Relaxed structures from a DFT study of an O vacancy near the interface of orthorhombic HfO2(100) on amorphous SiO2

They can include metastable forms and reference structures, such as a clean host or a free molecule. Learned potentials proposed many of the starting structures, and made any amorphous part.

A periodic cell (Hf100O347Si74), relaxed in HSE06:
521
Lattice="11.312 11.2991 0 -11.2096 11.2991 0 0 0 25.829" pbc="T T T"
O -1.621 7.986 0.03
O -0.107 10.227 0.036
O -1.566 19.265 -0.002
O -0.005 21.514 -0.002
O 2.867 6.017 0.147
O 6.77 12.382 0.145
O -6.33 7.644 0.23
O 4.93 7.651 0.224
O -4.56 12.386 0.203
O -1.985 13.147 0.185
O 2.921 17.307 0.162
O 0.341 6.78 0.325
O -4.028 8.847 0.282
O 7.242 8.84 0.277
O 9.336 13.209 0.279
O 0.384 18.053 0.318
O -8.785 10.934 0.408
O 2.438 10.916 0.37
O -6.35 15.456 0.436
O 4.93 15.453 0.416
Hf -2.183 4.124 0.945
Hf 2.444 13.13 0.945
Hf -2.154 15.395 0.915
Hf 1.129 16.245 0.947
Hf 1.09 4.971 0.952
Hf -8.81 13.15 0.957
Hf -7.715 9.289 1.101
Hf 3.545 9.293 1.068
Hf -0.014 8.585 1.199
Hf 6.81 10.686 1.248
Hf 0.046 19.873 1.166
Hf 4.609 5.887 1.29
Hf -4.468 10.681 1.281
Hf 5.932 14.093 1.349
Hf 4.667 17.17 1.292
Hf -3.068 7.383 1.414
Hf -0.814 11.92 1.409
Hf 10.484 11.908 1.414
Hf -5.352 14.095 1.37
Hf -3.009 18.67 1.4
O 8.764 10.709 1.732
O -0.393 3.704 1.837
O -2.515 10.713 1.756
O -7.004 12.915 1.824
O 4.271 12.911 1.783
O -0.364 14.962 1.812
O -4.711 6.194 1.884
O 1.855 8.437 1.888
O -4.661 17.492 1.876
O 1.898 19.719 1.896
O 0.941 1.094 2.443
O 2.007 3.397 2.438
O -5.96 10.049 2.411
O 5.313 10.054 2.384
O 0.978 12.391 2.435
O -3.549 14.619 2.404
O 7.722 14.624 2.412
O 2.051 14.692 2.425
O -1.315 19.201 2.542
O -2.407 5.594 2.574
O -1.376 7.909 2.564
O 4.148 7.879 2.638
O -2.354 16.881 2.558
O 3.199 5.568 2.65
O -7.116 7.873 2.652
O -0.278 10.203 2.663
O -4.762 12.308 2.747
O 6.514 12.313 2.713
O 3.261 16.86 2.659
O -0.21 21.489 2.651
O 0.716 6.127 2.939
O 0.767 17.397 2.936
O -3.787 8.649 2.992
O 7.485 8.638 2.982
O -8.248 10.673 3.034
O 3.014 10.693 3.009
O -5.922 15.306 3.044
O 5.343 15.3 3.025
O -1.492 1.62 3.094
O -1.461 12.924 3.09
Hf 0.255 2.838 3.604
Hf -4.231 5.094 3.639
Hf 2.413 7.301 3.606
Hf -6.629 11.809 3.617
Hf 4.643 11.81 3.588
Hf 0.301 14.134 3.593
Hf -4.178 16.395 3.634
Hf 2.459 18.587 3.609
Hf -2.024 9.665 3.711
Hf 9.244 9.657 3.695
Hf 3.415 4.062 4.014
Hf -0.997 6.281 4.014
Hf -5.632 8.553 3.968
Hf 5.635 8.556 3.95
Hf -10.006 10.833 3.974
Hf 1.256 10.839 3.963
Hf -3.298 13.106 4.016
Hf 7.974 13.105 4.006
Hf 3.468 15.352 4.01
Hf -0.947 17.572 4.003
O -0.96 4.224 4.514
O -5.455 6.499 4.482
O 5.806 6.502 4.476
O 1.245 8.754 4.494
O -3.191 11.061 4.536
O 8.074 11.055 4.516
O -7.724 13.271 4.474
O 3.539 13.263 4.454
O -0.913 15.518 4.508
O 1.298 20.046 4.499
O 0.511 1.285 5.012
O -1.732 8.078 5.049
O -6.215 10.314 5.025
O 5.049 10.317 5.001
O 0.558 12.585 5.002
O -3.939 14.857 5.045
O 7.326 14.854 5.044
O -1.678 19.374 5.037
O 2.739 5.807 5.106
O 2.79 17.1 5.11
O 1.666 3.539 5.212
O -2.825 5.806 5.199
O -7.336 8.048 5.245
O 3.927 8.053 5.234
O -0.587 10.34 5.243
O 1.719 14.833 5.205
O -2.774 17.105 5.192
O -0.534 21.637 5.239
O -5.056 12.594 5.318
O 6.213 12.593 5.3
O 0.173 6.514 5.72
O -4.34 8.793 5.681
O 6.921 8.793 5.671
O -8.805 11.048 5.713
O 2.455 11.047 5.703
O -2.082 13.324 5.747
O 9.182 13.321 5.743
O 4.706 15.548 5.711
O -6.559 15.553 5.721
O 0.223 17.808 5.712
Hf 0.121 19.894 6.248
Hf -2.194 4.07 6.276
Hf 4.553 6.324 6.262
Hf 0.071 8.6 6.251
Hf 6.825 10.849 6.257
Hf -4.439 10.851 6.272
Hf -8.919 13.094 6.265
Hf 2.342 13.09 6.254
Hf -2.145 15.37 6.274
Hf 4.603 17.617 6.265
Hf 1.355 5.114 6.647
Hf -3.178 7.398 6.583
Hf -7.629 9.639 6.604
Hf 3.634 9.641 6.593
Hf -0.894 11.928 6.594
Hf 10.37 11.926 6.595
Hf 5.884 14.164 6.645
Hf 1.405 16.409 6.643
Hf -3.127 18.697 6.577
Hf -5.383 14.169 6.654
O -4.866 6.206 7.106
O 1.911 8.524 7.124
O -4.814 17.507 7.104
O 1.958 19.821 7.127
O -0.367 3.962 7.161
O -2.624 10.792 7.165
O 8.638 10.789 7.157
O -7.103 13.039 7.187
O 4.159 13.036 7.173
O -0.318 15.259 7.157
O 0.824 1.134 7.579
O -1.4 7.931 7.627
O -5.872 10.203 7.642
O 5.39 10.205 7.624
O 0.874 12.434 7.569
O -1.351 19.229 7.622
O 3.141 5.644 7.675
O -3.606 14.727 7.699
O 7.657 14.725 7.696
O 3.19 16.939 7.675
O -2.518 5.664 7.814
O -7.003 7.943 7.839
O 4.261 7.947 7.834
O -0.267 10.173 7.794
O -2.467 16.965 7.812
O -0.216 21.472 7.796
O 1.98 3.38 7.911
O 6.546 12.455 7.94
O 2.031 14.676 7.905
O -4.716 12.454 7.95
O 0.766 6.24 8.336
O -3.762 8.531 8.323
O 7.499 8.531 8.318
O 0.814 17.538 8.332
O -1.523 1.739 8.409
O -8.196 10.778 8.363
O 3.067 10.779 8.354
O -1.473 13.039 8.412
O -5.972 15.242 8.417
O 5.288 15.238 8.409
Hf 0.181 2.869 8.924
Hf -4.342 5.192 8.886
Hf 2.498 7.4 8.856
Hf -2.07 9.698 8.856
Hf 9.19 9.698 8.855
Hf -6.49 11.936 8.936
Hf 4.772 11.935 8.924
Hf 0.231 14.169 8.919
Hf -4.291 16.496 8.888
Hf 2.544 18.697 8.856
Hf -10.044 10.781 9.133
Hf 1.219 10.778 9.126
Hf -1.092 6.392 9.163
Hf -1.042 17.693 9.164
Hf 3.413 4.021 9.334
Hf -5.583 8.669 9.275
Hf 5.68 8.668 9.27
Hf -3.312 13.216 9.329
Hf 7.95 13.211 9.324
Hf 3.463 15.316 9.326
O 1.207 8.728 9.64
O 1.259 20.03 9.644
O -5.584 6.574 9.671
O 5.675 6.576 9.672
O -0.985 4.327 9.811
O -0.936 15.628 9.809
O -3.015 11.218 9.946
O 8.239 11.213 9.937
O 3.57 13.247 9.967
O -7.691 13.251 9.974
O 0.633 1.218 10.087
O 0.685 12.516 10.076
O 2.723 5.815 10.236
O -1.701 8.134 10.211
O -6.12 10.432 10.231
O 5.151 10.433 10.213
O 2.772 17.11 10.233
O -1.647 19.435 10.213
O -0.595 10.339 10.326
O -0.544 21.639 10.335
O -2.882 5.946 10.371
O -3.936 15.002 10.386
O 7.327 14.995 10.38
O -2.83 17.25 10.374
O -7.392 8.165 10.508
O 3.87 8.17 10.512
O 1.6 3.53 10.601
O -5.05 12.75 10.594
O 6.211 12.747 10.59
O 1.649 14.827 10.594
O -4.289 8.921 10.943
O 6.974 8.917 10.94
O 0 6.539 10.995
O -6.576 15.592 11.036
O 4.685 15.587 11.029
O 0.054 17.839 10.996
O -2.151 2.196 11.129
O -9.002 10.814 11.1
O 2.251 10.807 11.094
O -2.104 13.501 11.132
Hf 4.443 6.385 11.418
Hf 0.119 8.633 11.41
Hf 4.494 17.677 11.411
Hf 0.175 19.932 11.416
Hf -2.253 4.254 11.468
Hf -9.042 12.846 11.49
Hf 2.213 12.843 11.481
Hf -2.203 15.56 11.472
Hf -4.556 10.927 11.642
Hf 6.707 10.921 11.635
Hf -1.272 11.706 11.645
Hf 9.999 11.707 11.656
Hf 1.232 5.256 11.831
Hf -3.06 7.53 11.814
Hf 1.284 16.551 11.827
Hf -3.005 18.834 11.821
O -4.902 6.336 12.132
Hf -5.316 14.343 12.083
Hf 5.937 14.33 12.073
O -4.848 17.642 12.136
O 1.807 8.206 12.278
Hf -7.92 9.465 12.284
Hf 3.324 9.468 12.295
O 1.866 19.509 12.276
O -0.443 3.977 12.491
O -0.392 15.278 12.484
O 0.288 1.48 12.589
O -2.828 11.047 12.563
O 8.434 11.044 12.558
O 0.331 12.775 12.578
O 3.005 5.798 12.807
O 3.062 17.084 12.804
O -1.396 8.154 12.854
O -0.306 10.283 12.895
O -7.746 12.304 12.94
O 3.509 12.283 12.925
O -1.338 19.456 12.865
O -0.25 21.585 12.912
O -2.506 5.779 12.955
O 5.162 10.345 13.037
O -6.095 10.359 13.049
O -2.448 17.086 12.963
O -6.657 7.717 13.131
O 4.602 7.715 13.143
O -5.131 12.563 13.095
O 6.124 12.55 13.092
O 1.906 3.272 13.239
O 1.948 14.561 13.229
O -3.753 15.092 13.198
O 7.498 15.082 13.184
Si 0.294 2.869 13.389
Si 0.334 14.162 13.381
Si -5.179 7.2 13.543
Si 6.085 7.206 13.548
O -3.989 8.236 13.521
O 7.273 8.245 13.523
O -6.666 14.716 13.561
O 4.583 14.692 13.553
Si 4.826 11.796 13.741
O 0.859 17.125 13.75
O 0.802 5.83 13.753
Si -6.427 11.812 13.752
Si -0.956 9.256 13.983
Si -0.887 20.55 14
Si -3.475 5.129 14.106
Si -3.41 16.44 14.123
O -8.529 9.833 14.16
O 2.709 9.839 14.169
Si 2.277 6.114 14.297
Si 2.336 17.395 14.294
Si 3.172 3.506 14.36
Si 3.212 14.782 14.353
O -4.808 5.978 14.583
O -4.748 17.286 14.59
O 0.306 8.708 14.81
O -0.21 13.978 14.839
O 0.385 20.001 14.812
O -0.232 2.68 14.852
O 2.897 4.882 15.149
O -2.093 9.596 15.081
O 9.201 9.58 15.12
O 2.943 16.156 15.146
O 2.53 7.424 15.18
Si 1.875 8.911 15.173
O 2.606 18.707 15.169
Si 1.957 20.196 15.162
O -2.599 4.957 15.447
O 4.792 11.94 15.369
O -6.441 11.977 15.379
O 2.893 13.618 15.437
O -8.334 13.655 15.464
O -2.541 16.284 15.472
O 0.418 11.59 15.941
O -10.776 11.601 15.975
Si -0.194 1.765 16.179
Si -0.166 13.069 16.17
Si -7.087 13.133 16.346
Si 4.124 13.085 16.334
O -1.81 7.341 16.397
O -1.685 18.636 16.438
O -6.128 14.449 16.509
O 5.079 14.399 16.506
Si -2.105 8.931 16.571
O 9.565 12.849 16.562
O -1.712 12.882 16.591
Si -1.978 20.224 16.617
Si -1.896 5.758 16.676
O -9.423 9.503 16.684
O 1.777 9.52 16.695
Si -1.808 17.053 16.707
O -0.494 5.017 17.006
O -0.412 16.294 17.008
Si 0.53 10.461 17.122
Si 0.668 21.758 17.141
O 0.568 2.648 17.297
O 0.64 13.933 17.272
O 7.515 14.286 17.279
O -3.707 14.363 17.34
O -3.538 9.139 17.351
O 7.823 9.114 17.441
O -0.874 9.654 17.359
O -0.743 20.965 17.382
Si 6.065 14.807 17.716
Si -5.166 14.898 17.728
O 3.693 12.655 17.844
Si 8.743 13.423 17.82
O -7.508 12.704 17.86
Si -2.5 13.461 17.868
Si -0.228 3.822 18.078
O -2.672 5.548 18.061
Si -0.119 15.109 18.085
O 6.113 16.378 18.112
O -5.09 16.475 18.111
O -2.556 16.85 18.112
O -10.321 11.293 18.493
O 0.793 11.333 18.466
O -1.569 3.093 18.652
O -3.094 12.225 18.7
O 8.196 12.178 18.671
O -1.451 14.386 18.696
Si -4.226 8.893 18.825
Si -3.974 5.773 18.947
Si 7.17 8.882 18.931
O 5.596 13.972 19.014
O -5.668 14.106 19.036
Si -3.853 17.076 19.009
O -4.061 7.345 19.183
O -5.819 9.109 19.169
O 5.566 9.074 19.228
O 0.614 4.353 19.318
Si 4.269 13.105 19.312
Si -6.953 13.18 19.327
O 0.773 15.656 19.287
O -3.846 18.641 19.336
O 1.31 6.9 19.665
O 1.417 18.214 19.685
O -3.427 9.856 19.842
O 7.97 9.88 19.926
O 0.64 9.369 20.014
Si -10.823 10.942 19.988
Si 0.336 10.932 19.963
Si -2.778 11.32 19.992
Si 8.592 11.365 20.003
O 4.694 11.792 20.123
O -6.443 11.901 20.142
O 0.608 20.65 20.059
O -1.211 11.191 20.205
O 10.174 11.352 20.198
Si 1.259 16.744 20.343
O -3.809 5.078 20.387
Si 1.084 5.456 20.359
O 3.152 8.691 20.405
O 3.337 13.946 20.357
O -7.927 13.984 20.363
O -3.763 16.276 20.411
Si 1.607 8.227 20.546
O -8.163 8.805 20.469
Si 4.755 8.781 20.623
Si -6.549 8.857 20.617
Si 1.632 19.547 20.581
O 2.709 16.382 20.913
O 2.49 5.065 21
O -9.946 11.68 21.111
O 1.103 11.766 21.094
O -6.244 15.829 21.082
O 8.019 12.178 21.246
O 5.146 15.616 21.178
O -6.068 7.487 21.341
O -3.355 12.078 21.269
Si 3.523 3.933 21.404
O 5.256 7.43 21.355
Si 3.632 15.177 21.403
O 0.074 5.605 21.618
Si -4.74 15.862 21.632
O 0.258 16.831 21.618
O 5.105 9.917 21.73
O -6.098 9.982 21.7
Si 4.736 11.477 21.714
Si -6.305 11.583 21.741
Si 6.637 15.921 21.666
O 1.09 7.961 22.065
O 1.125 19.243 22.092
O -4.359 14.392 22.159
O 7.312 14.579 22.236
Si -4.304 12.785 22.343
O 3.324 11.717 22.4
Si 7.292 12.984 22.398
O -7.708 11.888 22.463
Si 1.752 11.963 22.543
O 5.786 12.418 22.498
Si -9.316 11.972 22.557
O -4.783 5.775 22.799
Si 0.432 6.663 22.8
O -4.742 16.974 22.82
Si 0.51 17.914 22.803
Si -5.802 7.034 22.873
Si 5.484 6.967 22.888
O 3.453 3.673 23.014
O 3.438 14.95 23.001
O 1.488 2.134 23.13
O 1.451 13.437 23.137
O 4.085 6.684 23.629
O 1.21 10.889 23.64
O 4.132 18.005 23.634
O -0.909 6.815 23.679
O -5.083 8.214 23.743
O -9.851 10.888 23.65
O -3.458 12.619 23.736
O -0.854 18.043 23.651
O 1.601 6.224 23.815
O 6.215 8.144 23.754
O 8.13 12.706 23.759
O 1.666 17.509 23.839
Si 2.575 2.872 24.127
Si 2.574 14.143 24.112
Si 2.813 6.952 24.627
Si 2.868 18.253 24.649
O 3.369 13.038 24.954
O -7.832 13.084 24.99
O 2.653 8.477 25.133
Si -5.395 8.674 25.239
Si 5.88 8.662 25.226
Si -10.061 11.063 25.226
Si 1.132 11.069 25.226
Si -3.401 13.194 25.218
Si -1.067 17.72 25.24
O 2.693 19.774 25.161
Si -1.116 6.449 25.258
Si 7.962 13.224 25.251
O 1.881 3.585 25.47
O -0.624 4.802 25.503
O 1.927 14.869 25.471
O -0.582 16.074 25.493
O -6.065 10.097 25.624
O 5.214 10.093 25.592
O -3.824 14.707 25.596
O 7.474 14.721 25.611
O 0.612 1.224 25.737
O 0.629 12.534 25.747
O -2.659 5.898 25.805
O -2.614 17.178 25.791
